Simulation summary

## Ag2Au4Zn3 in C2/m
r2SCAN meta-GGA results
bulk modulus K: 126 GPa

## ScCu4ZnGa2 in R-3m
r2SCAN meta-GGA results
absorption cross section per unit volume of a small sphere in water from 400 to 700 nm: 17 μm²/μm³
absorption cross section per unit volume of a small sphere in water from 700 to 1350 nm: 5.2 μm²/μm³

## Zr4PtSi in P4/mcc
r2SCAN meta-GGA results
shear modulus: 48.5 GPa
Young's modulus of elasticity: 130 GPa
Poisson's coefficient ν: 0.34
mass density: 8.17 g/cm^3
modulus of hydrostatic compression: 137 GPa
universal anisotropic index: 0.35

## Ca4Mg3FeSi8O24 in P1
r2SCAN+U results
average atomic basin volume of calcium from Bader analysis: 11.6 Å³
average atomic basin volume of magnesium from Bader analysis: 4.6 Å³
average atomic basin volume of iron from Bader analysis: 9.2 Å³
average atomic basin volume of silicon from Bader analysis: 2.8 Å³
average atomic basin volume of oxygen from Bader analysis: 14.6 Å³

## HfZr2Pd5 in Pbam
r2SCAN meta-GGA results
L*: 74
a*: 1
b* value: 4
C* (CIELAB color): 4

## Ba2SnAs2 in P2_1/c
r2SCAN+rVV10 results
elastic constant C11: 64.6 GPa
elastic constant C12: 26.1 GPa
elastic constant C13: 14.7 GPa
elastic constant C22: 60.4 GPa
elastic constant C23: 18.1 GPa
elastic constant C33: 87.4 GPa

## CoCrO4 in Pnma
r2SCAN+U results
cobalt 3d occupation number per atom: 7.1
occupied Co 3d band centre relative to the VBM: -2.87 eV
chromium 3d occupation number per atom: 3.9
occupied Cr 3d band centre relative to the VBM: -4.69 eV
oxygen 2p occupation number per atom: 4.8
occupied O 2p band centre relative to the VBM: -3.35 eV

## TiCo3Ir2Al2 in P-4m2
r2SCAN meta-GGA results
bare intraband plasma frequency ħω_p: 3.28 eV
minimum Drude plasma frequency over polarization directions: 2.22 eV
lowest plasmon energy: 19.56 eV
solar absorptance of an opaque sample: 47 %
visible light transmission (VLT) through a 10 nm film: 17 %
bandwidth of hyperbolic dispersion: 0.00 eV

## Zr8Pt3Ag in P4/mmm
r2SCAN meta-GGA results
imaginary part of the interband dielectric function at 0.5 eV: 53
imaginary part of the interband dielectric function at 0.75 eV: 47
imaginary part of the interband dielectric function at 1 eV: 38
imaginary part of the interband dielectric function at 1.25 eV: 32
imaginary part of the interband dielectric function at 1.5 eV: 32
imaginary part of the interband dielectric function at 2 eV: 28

## Y2Cu2Si3 in Cmcm
r2SCAN meta-GGA results
elastic constant C11: 201 GPa
elastic constant C12: 53.4 GPa
elastic constant C13: 74.9 GPa
elastic constant C22: 239 GPa
elastic constant C23: 53.5 GPa
elastic constant C33: 210 GPa

## Sr3Pd8Ag in R3m
r2SCAN meta-GGA results
average Bader charge of Sr: 1.35 e
average Bader charge of Pd: -0.51 e
average Bader charge of Ag: 0.01 e

## Ni3ZnB in P6_3/mmc
r2SCAN meta-GGA results
position of the reflectivity dip: 460 nm
dip reflectivity R_dip: 31 %

## BaSrNiF6 in P-31c
r2SCAN+U results
barium 5p occupation number per atom: 5.9
occupied Ba 5p band centre relative to the VBM: -9.69 eV
nickel 3d occupation number per atom: 8.1
occupied Ni 3d band centre relative to the VBM: -1.34 eV
fluorine 2p occupation number per atom: 5.8
occupied F 2p band centre relative to the VBM: -2.30 eV

## Na2SnIr2S6 in C2/m
r2SCAN shifted to the HSE06 gap results
n_∞: 2.72
high-frequency dielectric constant: 7.39
589 nm refractive index: 2.97
birefringence Δn at long wavelengths: 0.500
optical birefringence at 589 nm: 0.682
Abbe number (ν_d): 7.3

## CaAg4F6 in P1
r2SCAN shifted to the HSE06 gap results
n_∞: 1.78
high-frequency dielectric constant: 3.17
589 nm refractive index: 1.83
birefringence Δn at long wavelengths: 0.018
optical birefringence at 589 nm: 0.021
direct optical absorption onset E_onset at 1 μm⁻¹: 2.88 eV

## lead fluoroberyllate in Pnma
r2SCAN+rVV10 results
b-axis electron effective mass: 0.67 m₀
m_e* along a: 0.82 m₀
conduction-band effective mass along c: 0.96 m₀